First-principles data

Crystal & Symmetry & System & Method & Remark & Result \\
\hline
4H-SiC & P63mc & Mg on Si's site next to interstitial F, on the quasi-cubic site of Si, net spin 2 μB at charge +1 and 1 μB at charge 0 & DD-r2SCAN & the spin is unsure & transition level ε(0/1+) measured from the VBM 0.64 eV; transition level ε(0/1+) measured down from the CBM 2.86 eV \\
SnSSe (S-Sn-Se from the bottom) on ZrS$_2$ bilayer sliding from AbC AcB to AbC BaC stacking & - & stacking listed bottom to top, anions in uppercase, layers strained to a common in-plane lattice constant & HSE06-D3(BJ) on r2SCAN+rVV10 geometries & not checked against measurements & change in the potential step ΔV = V(vacuum above) − V(vacuum below) -32.3 mV; 2D ferroelectric polarization (half the magnitude of the out-of-plane dipole change per area on switching) 0.143 pC/m \\
m-WO$_3$(001), initially bare, θ(HF) = 1.8 nm⁻² & - & surface area of 1.08 nm² per cell & rev-vdW-DF2//r2SCAN+rVV10 & - & ΔE$_{vac}$ vs. the unmodified surface (referenced to the potential deep in the slab) 0.09 eV \\
monoclinic O$_2$Zr & - & aluminum–aluminum defect pair (Al$_\text{Zr}$–Al$_\text{Zr}$), charge -1, spin 1/2, about C1 symmetry, nucleus: Al with 6 O at 1.88 to 2.01 Å, part of the defect, 1.92 Å from the atom with the most spin & HSE06 & this charge is never the stable one; the isotropic part lacks core polarization & principal ²⁷Al hyperfine coupling of smallest magnitude -18.9 MHz; aluminum-27 A-tensor principal value ranked second by magnitude -22.0 MHz; largest-magnitude principal component of A(²⁷Al) -22.3 MHz \\
substitutional As replacing one Ti atom at a depth of 0.2 Å beneath the TiN(100) surface & - & As moves off-site on relaxation & rev-vdW-DF2 & run without spin, though it may be magnetic & nearest As–Ti separation 2.49 Å \\
HfO$_4$Zr & #7 & nitrogen interstitial, net magnetization 0 μB (q = +5), 1 μB (q = +4), metastable geometry for q = +5 & r²SCAN & one charge is never the lowest (negative U); an unsure charge correction; one charge would lose its carrier to a band; a lower structure may be missing; the host also self-traps holes; such energies were too low in their lab check & vertical photoionisation energy for hole release from charge state +5 1.05 eV \\
CH$_3$OH on Rh(111) with 11.9 preadsorbed F atoms per nm² & - & in-plane cell area 1.01 nm² & rev-vdW-DF2 & - & shortest adsorbate-to-substrate O–Rh bond distance 2.06 Å; longest C–H bond in the adsorbed species 1.10 Å; d(C–O) in the adsorbate 1.45 Å; d(O–H) in the adsorbate 1.01 Å \\
(2×1)-reconstructed Si(100) surface with each dimer capped by one NH$_2$ and one H and all NH$_2$ on the same side of the row & - & band of the rock of CH3 bonded to C (mixed with the C-C stretch of CH3 bonded to C; the higher in wavenumber of 2 such; 2 modes per cell) at the reacting site after the step N-H* + Hf(NEtMe)4 → N-Hf(NEtMe)3* + HNEtMe, in-plane cell area of 1.2 nm² & PBEsol & not checked against measurements; the product may have lower forms & IR intensity per cell from the dynamic dipole normal to the surface 1.8 km/mol \\
GaInO$_4$Zn & #10 & substitutional rhenium on the gallium site, Ga and Zn ordered in rows, charge +1, spin 3/2, about C1 symmetry, nucleus: Ga with 5 O at 1.85 to 2.21 Å, 3.5 Å from the atom with the most spin & HSE06 & the isotropic part lacks core polarization & A$_{iso}$(⁶⁹Ga) 72.2 MHz; axial hyperfine coupling constant b of ⁶⁹Ga (with A∥ = a + 2b) 2.54 MHz \\
α-quartz SiO2(0001) with 9.7 geminal silanols per nm² & - & band of the Si-O stretch of OH bonded to Si (mixed with the antisymmetric Si-O stretch of OH bonded to Si; the higher in wavenumber of 2 such; 3 modes per cell) at the reacting site after the step O-H* + HfCl4 → O-HfCl3* + HCl, 1.4 nm² cell & PBEsol & the product may have lower forms & average interatomic distance in the bonds that stretch 1.619 Å \\
fluorinated anatase TiO2(001), with 4.7 terminal F per nm², after adsorbing 4.7 HF per nm² & - & removal of one surface atom as H2O(g), 1.28 nm² cell & r2SCAN+rVV10 & not checked against measurements; a rebuilt layer, which a real surface needn't reach; an upper bound & energy of removal at the most favourable site found, using surface ligands where any are needed 1.27 eV \\
decomposition of adsorbed cyclo[C(CH$_3$)CH(SiI$_2$)CHCHCH] into the adsorbates cyclo[C(CH$_3$)CH(SiI)CHCHCH] and I on ScSi(010) terminated by Sc and Si (unit cell with c < a < b) & - & - & r2SCAN+rVV10//rev-vdW-DF2 & not checked against measurements; an adsorbate has partly split & reaction energy for separately adsorbed reactants and products -0.15 eV \\
B4 OZn & - & silver–vacancy defect pair (Ag$_\text{Zn}$–V$_\text{O}$), spin state with total moment 1 μB for defect charge +2 and 0 μB for defect charge +1 & HSE06 & one vibration describes it poorly; from an extrapolated curve; such barriers missed their lab check, and real ones can be far lower & Marcus barrier for electron capture in charge state +2 0.55 eV; Marcus barrier for hole capture in charge state +1 0.12 eV \\
amorphous indium-zinc oxide (5:1 In:Zn) & - & In atom (bonded to 6 O; 3.73 Å from the defect) at an O vacancy holding two H (charge 0; as two H on metals; the missing O was bonded to 3 In; nearest metals In at 1.8 Å, In at 2.3 Å, In at 2.4 Å, In at 3.1 Å and In at 3.3 Å) & r²SCAN & not checked against measurements; a learned potential made the glass; with the core hole its sign may differ & initial-state In 1s core-level binding energy shift relative to the In average in the defect-free film 0.04 eV; initial-state indium 1s core-electron binding energy minus that of the same atom without the defect 0.30 eV \\
bixbyite In2O3 & Ia-3 & N on O's site next to Si on In's site, charge +4, C1 symmetry, local vibrational mode: the 4th highest of 6 found about its light atoms & r²SCAN & the defect has a further local mode, which wasn't calculated & fraction of the mode's kinetic energy on one O atom 1.65 Å from the defect Si atom 0.55; fractional contribution of the defect's silicon atom to the kinetic energy of the mode 0.18; fraction of the mode's kinetic energy on one O atom 1.64 Å from the defect Si atom 0.13; fraction of the mode's kinetic energy on one O atom 1.61 Å from the defect Si atom 0.07; fractional contribution of the defect's nitrogen atom to the kinetic energy of the mode 0.04 \\
amorphous In-Ga-Zn oxide (In:Ga:Zn = 3:2:1) & - & In atom (bonded to 5 O; 2.67 Å from the defect) at an O vacancy (charge +2; the missing O was bonded to 4 In; nearest metals In at 2.4 Å, In at 2.4 Å, In at 2.6 Å, In at 2.7 Å and Ga at 3.3 Å) & LAK on r2SCAN geometries & such values missed their lab check, which had only other elements; a learned potential made the glass; includes a lasting rearrangement of the glass & nuclear quadrupole interaction constant C_Q(¹¹⁵In) 177 MHz \\
gas-phase abstraction Sc(acac)3 + H → Sc(CH3C(O)CHC(CH2)O)(acac)2 + H2 & - & acac: acetylacetonate & PW6B95-D3(BJ)//ωB97X-D3(BJ) & the same calculation in ωB97M-V missed its lab check on activation energies & enthalpy of activation at 298 K (doublet pathway, from separated reactants) 18.4 kJ mol⁻¹ \\
wurtzite GaN & #186 & calcium–manganese defect pair (Ca$_\text{Ga}$–Mn$_\text{Ga}$), charge +1, spin 1, about Cs symmetry, nucleus: Ga with 4 N at 1.91 to 2.02 Å, 3.25 Å from the atom with the most spin, mean of 2 alike & PBEsol on HSE06 geometries & - & ⁶⁹Ga quadrupole coupling constant 30.2 MHz; integrated spin magnetization in the atom's Voronoi volume 0.012 electrons \\
CHf & #225 & boron interstitial, most favorable position, B surrounded by 3 C and 1 Hf atoms & r²SCAN & - & d$_{min}$(B-C) 1.70 Å; d$_{min}$(B-Hf) 2.12 Å; separation of the boron atom from the closest ideal B-neighboring hafnium lattice site 1.71 Å \\
amorphous-phase GeSe & - & reaction Ge-Se + H2O → Ge-OH + H-Se of one molecule with one Ge-Se bond, lowest among the bonds of this kind examined & PBE0-D3(BJ) on r2SCAN+rVV10 geometries & the same calculation in r2SCAN+rVV10 missed its lab check on reaction energies; a learned potential made the glass & overall reaction energy from the free gas molecule and guest-free glass to the product (negative if downhill) 0.01 eV \\
AlN (P63mc) with Sn on 2.78% of the Al sites (1.3×10²¹ cm⁻³) & - & periodic array of neutral dopants, at the undoped r2SCAN lattice, no spin-orbit coupling & TASK on r2SCAN geometries & not checked against measurements & mean energy of the majority-spin Sn p level in the conduction band (above the valence band edge) 6.08 eV; bottom of the majority-spin Sn p level in the conduction band (above the valence band edge) 5.89 eV; top of the majority-spin Sn p level in the conduction band (above the valence band edge) 6.24 eV; filling of the majority-spin Sn p level in the conduction band 0.0 %; share on Sn of the majority-spin Sn p level in the conduction band 38 % \\
AsH3 adsorbed on hydroxylated β-Ga2O3(010), with 5.8 terminal OH and 5.8 bridging OH per nm² & - & coverage 0.73 per nm², intact & r2SCAN+rVV10 & - & deformation energy of the surface 0.06 eV; adsorbate preparation energy 0.01 eV; adsorbate-surface interaction energy relative to the deformed fragments -0.49 eV; ΔE$_c$,nl on adsorption (nonlocal dispersion term) -0.21 eV; ΔZPE of adsorption 0.05 eV; highest harmonic wavenumber of the adsorbate 2234 1/cm \\
gaseous LaH(NEtMe) & - & name: (ethylmethylamido)hydridolanthanum & ωB97M-V//ωB97X-D3(BJ) & not checked against measurements & EA_ad 0.65 eV \\
Al(CH$_3$)$_2$Cl at Al-terminated TiAl(110) (γ phase) precovered by 17.5 F per nm² & - & in-plane cell area 1.37 nm² & rev-vdW-DF2 & the surface itself rearranges; the layer has a lower arrangement that the search missed; may include a further rebuilding of the surface & Bader net charge Q$_{ads}$ 0.08 e; work function change upon adsorption, ΔΦ -0.20 eV; highest harmonic vibrational frequency of the adsorbate 3008 1/cm \\
F-substituted a-HfO$_2$ that started with 6.7 OH per nm², with 6.7 F per nm² replacing OH & - & recoil ejection of HfF4 from the surface, kick along the outward normal to the entire HfF$_4$ group with the ligands it shares with neighbours, 2 Hf–O and 3 F–Hf surface bonds, Hf 1.90 Å beneath the top atom, cell area 1.19 nm², 0 K & HSE06 on r2SCAN geometries & not checked against measurements; a learned potential made the glass & energy to remove a neutral HfF$_4$ fragment to infinity without any relaxation 12.74 eV \\
amorphous gallium-zinc oxide (1:2 Ga:Zn) & - & Zn atom (bonded to 4 O; 3.66 Å from the defect) at an O vacancy (charge 0; the missing O was bonded to 1 Ga and 2 Zn; nearest metals Ga at 1.5 Å, Zn at 1.5 Å, Zn at 1.9 Å, Ga at 3.0 Å and Zn at 3.3 Å) & r²SCAN & such values missed their lab check; a learned potential made the glass & C_Q (e²qQ/h) of ⁶⁷Zn 21.6 MHz; EFG tensor asymmetry 0.35 \\
amorphous gallium-zinc oxide (1:1 Ga:Zn) & - & Zn atom (bonded to 4 O; 3.34 Å from the defect) at an O vacancy with one H 2.5 Å away (charge -1; as H on metal; the missing O was bonded to 1 Ga and 2 Zn; the metals nearest to the vacant site are Ga at 1.6 Å, Zn at 1.7 Å, Zn at 2.2 Å, Ga at 2.9 Å and Ga at 3.3 Å) & r²SCAN & such values missed their lab check; a learned potential made the glass; metals trap two of the electrons & C_Q (e²qQ/h) of ⁶⁷Zn 21.0 MHz; EFG tensor asymmetry 0.76 \\
amorphous indium-gallium oxide (3:1 In:Ga) & - & O atom (of those within 4 Å) whose 1s level changes most at an O vacancy (charge +2) & r2SCAN with a full core hole & such values missed their lab check; a learned potential made the glass; some sites aren't minima in HSE06; some sites include a lasting rearrangement of the glass & ΔE$_{onset}$(O K-edge), defect minus pristine at the same atom, mean of 6 sites bonded to 3 In -0.45 eV; O K-edge onset shift relative to the same atom without the defect, averaged over the 6 sites bonded to 3 In and 1 Ga 0.01 eV; ΔE$_{onset}$(O K-edge), defect minus pristine at the same atom, mean of 8 sites bonded to 4 In -0.13 eV; shift of the intensity-weighted mean energy of the oxygen K-edge absorption from the same atom's defect-free value, averaged across 35 sites -0.10 eV; O K-edge absorption centroid shift relative to the same atom without the defect, minimum over 35 sites -0.66 eV; shift of the intensity-weighted mean energy of the oxygen K-edge absorption from the same atom's defect-free value, maximum over 35 sites 0.50 eV \\
reaction Si(OH)$_3$-OAl(OH)$_2$(H$_2$O) + H2O (aqueous Si–O cleavage, Al silicate cluster model) & - & associative route in pure H₂O, 3 explicit waters in addition to the reactants & ωB97M-V/SMD//B3LYP-D4 & this method missed its lab check; includes the metal's uptake of water; the metal may hold too few waters; forms with a further bridge, which can be much lower, were left out & electronic energy change from the isolated reactants to transition state 2 (hydrogen transfer) -7.5 kJ mol⁻¹ \\
amorphous MgAl2O4 & - & reaction Al-O + HF → Al-F + H-O of one molecule with one Al-O bond, lowest found in a search over such bonds & PBE0-D3(BJ) on r2SCAN+rVV10 geometries & the same calculation in r2SCAN+rVV10 missed its lab check on reaction energies; a learned potential made the glass; the search is unsure in glasses with a metal; the attacked bond doesn't fully break; includes a lasting rearrangement of the glass & overall reaction energy from the free gas molecule and guest-free glass to the product (negative if downhill) -2.06 eV \\
fragmentation of adsorbed SiH$_2$Cl$_2$ into adsorbed SiH$_2$Cl and one chlorine adatom on the Si-terminated (112) face of tetragonal WSi$_2$ with silicon predeposited at an areal density of 14.5 atoms/nm² & - & in-plane cell area 1.24 nm² & optB88-vdW//rev-vdW-DF2 & the same calculation in rev-vdW-DF2 missed its lab check on clean surfaces' barriers; the surface itself rearranges; the layer rearranges into a lower form than its reference; an adsorbed state may be short-lived; the search may have missed a lower arrangement of the layer & barrier height from the adsorbed reactant to the transition state 0.57 eV \\
amorphous Ga-Zn oxide (Ga:Zn = 2:1) & - & Ga atom (bonded to 5 O at 1.84 to 2.24 Å), defect-free, quenched sample 5 & HSE06 on r2SCAN geometries & such values missed their lab check; a learned potential made the glass & gallium-71 quadrupolar coupling C_Q 19.3 MHz \\